First-principles data

At the DFT (LDA) level, polar orthorhombic Hf0.5Zr0.5O2 (space group Pca2_1) with 6.25% of the cations replaced by Gd and 6.25% by Ta (fully relaxed, one Hf14Zr14Gd2Ta2O64 SQS, uniform switching through the tetragonal P4_2/nmc structure) (remark: not checked against measurements; probably an upper bound) shows a switching barrier of 43.1 meV per formula unit.

At the DFT (LDA) level, w-Al0.67Sc0.33N:Ga with Ga at 8.33% of cation sites ((0001) thin film, -3% epitaxial strain, one Al28Sc16Ga4N48 SQS supercell, lowest unconstrained path found for ferroelectric switching of 48 f.u.) (remark: not checked against measurements) shows a switching barrier of 76.1 meV per formula unit.

At the DFT (LDA) level, wz-AlN:Zn,V with 25% Zn and 12.5% V as percentages of all cation sites (fully relaxed, one Al30Zn12V6N48 SQS, uniform switching through the layered hexagonal (P6_3/mmc) structure) (remark: not checked against measurements) shows a switching barrier of 149.5 meV per formula unit and an energy of the reversed state relative to the start, with the dopants left in place of -3.6 meV per formula unit.

At the DFT-PBEsol level, wurtzite Al0.75Sc0.25N with Ga on 16.7% of the cation sites ((0001) film at -3% biaxial strain, one quasi-random Al28Sc12Ga8N48 cell, lowest unconstrained path found for polarization reversal in 48 formula units) (remark: not checked against measurements) shows a switching barrier of 89.6 meV per formula unit.

According to r²SCAN+rVV10, polar orthorhombic (Pca21) ZrO2 with Ce on 12.5% of the cation sites, with the dopants filling adjacent cation planes in turn, normal to the polar phase's b axis (stress-free, Zr28Ce4O64 cell, uniform polarization reversal with oxygen crossing the cation planes, through Pbcm) (remark: not checked against measurements) has a switching barrier of 129.5 meV per formula unit, an energy of the reversed state relative to the start, with the dopants left in place of -0.2 meV per formula unit and a spontaneous polarization (half the charge switched along c) of 72.0 μC/cm².

At the DFT (LDA) level, Pca2₁ HfO2 ((101) film, -2% biaxial strain, homogeneous switching with exchange of the polar and spacer layers) (remark: not checked against measurements) shows a switching barrier of 65.4 meV per formula unit and a spontaneous polarization (half the charge switched along c) of 60.9 μC/cm².

According to DFT-r2SCAN, wurtzite AlN with Be on 2.08% of the cation sites and O on 2.08% of the anion sites (zero stress, single Al47BeN47O SQS, lowest-energy unconstrained switching path found, 48 f.u. reversed) (remark: not checked against measurements) has a switching barrier of 87.6 meV per formula unit.

At the HSE06 on r²SCAN+rVV10 geometries level, w-AlN:Sc with Sc at 16.7% of cation sites (-2% biaxially strained (0001) film, disorder represented by a single Al40Sc8N48 SQS, concerted polarization flip through the flat-layered hexagonal structure) (remark: not checked against measurements) shows a switching barrier of 487.8 meV per formula unit.

At the DFT-PBEsol level, polar orthorhombic (Pca21) Hf0.5Zr0.5O2 with Te on 12.5% of the cation sites (stress-free, one quasi-random Hf14Zr14Te4O64 cell, uniform polarization reversal through the tetragonal structure) (remark: not checked against measurements; the tetragonal structure is distorted) shows a switching barrier of 73.8 meV per formula unit, an energy of the reversed state relative to the start, with the dopants left in place of 1.7 meV per formula unit and a spontaneous polarization (half the charge switched along c) of 45.2 μC/cm².

According to r²SCAN+rVV10, polar orthorhombic (Pca21) ZrO2 with Ca on 3.12% of the cation sites and compensating vacancies on 1.56% of the O sites ((111) film at -2% biaxial strain, one quasi-random Zr31CaO63 cell, uniform polarization reversal through the tetragonal structure) (remark: not checked against measurements) has a switching barrier of 31.2 meV per formula unit, an energy of the reversed state relative to the start, with the dopants left in place of 20.2 meV per formula unit, a spontaneous polarization (half the charge switched along c) of 51.7 μC/cm² and a spontaneous polarization (normal to the film) of 30.8 μC/cm².

At the HSE06 on r²SCAN+rVV10 geometries level, polar orthorhombic (Pca21) ZrO2 with La on 6.25% of the cation sites, Ce on 3.12% of the cation sites and compensating vacancies on 1.56% of the O sites (stress-free, one quasi-random Zr29La2CeO63 cell, uniform polarization reversal through the tetragonal structure) (remark: not checked against measurements) shows a switching barrier of 31.9 meV per formula unit.

According to HSE06 on r²SCAN+rVV10 geometries, Si-substituted wurtzite Al0.67Sc0.33N (cation-site fraction 12.5%) with compensating cation vacancies (cation-site fraction 4.17%) (zero stress, single Al24Sc16Si6N48 SQS, lowest-energy unconstrained switching path found, 48 f.u. reversed) (remark: not checked against measurements) has a switching barrier of 39.4 meV per formula unit.

At the r²SCAN+rVV10 level, w-GaN:Sc with Sc at 50% of cation sites (-2% biaxially strained (0001) film, disorder represented by a single Ga24Sc24N48 SQS, concerted polarization flip through the flat-layered hexagonal structure) (remark: not checked against measurements) shows a switching barrier of 292.8 meV per formula unit and an energy of the reversed state relative to the start, with the dopants left in place of 1.1 meV per formula unit.

At the r²SCAN+rVV10 level, wurtzite ZnO doped with 50% Mg on the cation sites, with the dopants aligned in continuous columns along the c axis (zero stress, Zn24Mg24O48 supercell, lowest-energy unconstrained polarization switching path found for 48 formula units) (remark: not checked against measurements; its saddle is one of uniform reversal) shows a switching barrier of 37.6 meV per formula unit.

According to DFT (LDA), polar orthorhombic (Pca21) Hf0.5Zr0.5O2 with Sc on 6.25% of the cation sites and compensating vacancies on 1.56% of the O sites ((001) film at -1% biaxial strain, one quasi-random Hf15Zr15Sc2O63 cell, uniform polarization reversal through the tetragonal structure) (remark: not checked against measurements) has a switching barrier of 41.3 meV per formula unit, an energy of the reversed state relative to the start, with the dopants left in place of 5.9 meV per formula unit and a spontaneous polarization (half the charge switched along c) of 55.0 μC/cm².

According to DFT (LDA), polar orthorhombic (Pca2_1) ZrO2, Ga on 3.12% of cation sites, Sc on 3.12% of cation sites, compensating O vacancies on 1.56% of O sites (zero stress, single Zr30GaScO63 SQS, lowest-energy unconstrained switching path found, 32 f.u. reversed) (remark: not checked against measurements) has a switching barrier of 29.8 meV per formula unit.

At the DFT-PBEsol level, wurtzite GaN with La on 33.3% of the cation sites ((0001) film at +1% biaxial strain, one quasi-random Ga32La16N48 cell, uniform polarization reversal through the layered hexagonal structure) (remark: not checked against measurements) shows a switching barrier of 284.3 meV per formula unit, an energy of the reversed state relative to the start, with the dopants left in place of 4.5 meV per formula unit and a spontaneous polarization (half the charge switched along c) of 105.6 μC/cm².

According to r²SCAN+rVV10, w-Al0.83Sc0.17N:In with In at 4.17% of cation sites (zero stress, single Al38Sc8In2N48 SQS, lowest-energy unconstrained switching path found, 48 f.u. reversed) (remark: not checked against measurements) has a switching barrier of 78.7 meV per formula unit.

At the DFT-PBEsol level, Y:HfO2 (polar Pca2_1, 12.5% cation substitution, adjacent cation planes ⊥ a filled in sequence, compensating vacancies on 3.12% of O sites) (zero stress, Hf28Y4O62 supercell, lowest-energy unconstrained polarization switching path found for 32 formula units) (remark: not checked against measurements) shows a switching barrier of 44.2 meV per formula unit.

According to r²SCAN+rVV10, wz-GaN:Zn,Hf with 25% Zn and 25% Hf as percentages of all cation sites (fully relaxed, one Ga24Zn12Hf12N48 SQS, uniform switching through the layered hexagonal (P6_3/mmc) structure) (remark: not checked against measurements) has a switching barrier of 191.8 meV per formula unit, an energy of the reversed state relative to the start, with the dopants left in place of -4.2 meV per formula unit and a spontaneous polarization (half the charge switched along c) of 115.6 μC/cm².

At the DFT-r2SCAN level, wurtzite Al0.67Sc0.33N with Lu on 16.7% of the cation sites (stress-free, one quasi-random Al24Sc16Lu8N48 cell, lowest unconstrained path found for polarization reversal in 48 formula units) (remark: not checked against measurements) shows a switching barrier of 45.8 meV per formula unit.

At the DFT-PBEsol level, w-Al0.67Sc0.33N:Gd with Gd at 16.7% of cation sites (zero stress, single Al24Sc16Gd8N48 SQS, lowest-energy unconstrained switching path found, 48 f.u. reversed) (remark: not checked against measurements) shows a switching barrier of 42.3 meV per formula unit.

According to r²SCAN+rVV10, wurtzite GaN with Zn on 8.33% of the cation sites and O on 8.33% of the anion sites (zero stress, single Ga44Zn4N44O4 SQS, lowest-energy unconstrained switching path found, 48 f.u. reversed) (remark: not checked against measurements) has a switching barrier of 113.0 meV per formula unit.

According to r²SCAN+rVV10, Sm-doped polar orthorhombic Hf0.5Zr0.5O2 (Pca2₁) with Sm on 6.25% of cation sites and charge-compensating vacancies on 1.56% of O sites (zero stress, single Hf15Zr15Sm2O63 SQS, lowest-energy unconstrained switching path found, 32 f.u. reversed) (remark: not checked against measurements) has a switching barrier of 41.1 meV per formula unit.

At the RPA@r²SCAN on r²SCAN+rVV10 geometries level, the wurtzite polymorph of GaN (-1% biaxially strained (0001) film, concerted polarization flip through the flat-layered hexagonal structure) (remark: not checked against measurements) shows a switching barrier of 656.4 meV per formula unit.

According to DFT-PBEsol, orthorhombic (oIII, Pca2_1) HfO2 with 1.56% of its oxygen sites left vacant without charge compensation ((111) film at +2% biaxial strain, Hf32O63 cell, uniform polarization reversal with the polar and spacer layers swapping roles) (remark: not checked against measurements; another path to the same state is lower) has a switching barrier of 72.6 meV per formula unit.

According to r²SCAN+rVV10, polar orthorhombic ZrO2 (space group Pca2_1) with 12.5% of the cations replaced by Lu and 12.5% by Nb (fully relaxed, one Zr24Lu4Nb4O64 SQS, uniform switching through the tetragonal P4_2/nmc structure) (remark: not checked against measurements) has a switching barrier of 32.7 meV per formula unit, an energy of the reversed state relative to the start, with the dopants left in place of -1.3 meV per formula unit and a spontaneous polarization (half the charge switched along c) of 53.6 μC/cm².

At the HSE06 on r²SCAN+rVV10 geometries level, Ti-substituted Pca2₁ Hf0.5Zr0.5O2, 25% of cation sites (fully relaxed, one Hf12Zr12Ti8O64 SQS, uniform shift-across (SA) switching path through Pbcm, O passing through the cation planes) (remark: not checked against measurements) shows a switching barrier of 132.0 meV per formula unit.

At the DFT (LDA) level, polar orthorhombic (Pca21) ZrO2 with Ge on 6.25% of the cation sites ((111) film at -1% biaxial strain, one quasi-random Zr30Ge2O64 cell, uniform polarization reversal with oxygen crossing the cation planes, through Pbcm) (remark: not checked against measurements) shows a switching barrier of 125.6 meV per formula unit, an energy of the reversed state relative to the start, with the dopants left in place of -5.9 meV per formula unit and a spontaneous polarization (half the charge switched along c) of 74.3 μC/cm².

At the DFT (LDA) level, polar orthorhombic (Pca21) Hf0.5Zr0.5O2 with Ti on 9.38% of the cation sites (stress-free, one quasi-random Zr15Hf14Ti3O64 cell, uniform polarization reversal with oxygen crossing the cation planes, through Pbcm) (remark: not checked against measurements) shows a switching barrier of 127.0 meV per formula unit, an energy of the reversed state relative to the start, with the dopants left in place of 0.8 meV per formula unit and a spontaneous polarization (half the charge switched along c) of 68.1 μC/cm².

According to HSE06 on r²SCAN+rVV10 geometries, polar orthorhombic HfO2 (space group Pca2_1) with 12.5% of the cations replaced by Gd and 12.5% by Nb (unstressed, a single quasi-random Hf24Gd4Nb4O64 supercell, uniform P reversal in which polar and spacer layers trade places) (remark: not checked against measurements) has a switching barrier of 34.0 meV per formula unit.

At the DFT (LDA) level, w-Al0.67Sc0.33N:Gd with Gd at 2.08% of cation sites (zero stress, single Al31Sc16GdN48 SQS, lowest-energy unconstrained switching path found, 48 f.u. reversed) (remark: not checked against measurements) shows a switching barrier of 62.7 meV per formula unit.